Ge$_{5}$Si (Imm2) by GFN1-xTB (tight binding) → volume 23.9 Å³ per atom
SnSSe, 2D form, +1.2% biaxial strain in its plane by MACE-MPA-0 (machine-learned potential) → energy relative to the unstrained cell 2.886 meV/atom, mean in-plane stress, positive in tension 0.906 N/m
WMoTe4, sheet, -1.2% biaxial strain in its plane by CHGNet 0.3.0 (machine-learned potential) → energy relative to the unstrained cell 2.937 meV/atom, mean in-plane stress, positive in tension -0.999 N/m
Pb2AlNbO6 (Amm2) by MACE-MPA-0 (machine-learned potential) → volume 13.0 Å³ per atom